Simulation summary

Compound & Symmetry & Method & me* in the ab plane [m_e] & Electron mass parallel to the c-axis [m_e] \\
\hline
Ti2Ru3Sb2 & R3m & r2SCAN meta-GGA & 0.90 & 0.64 \\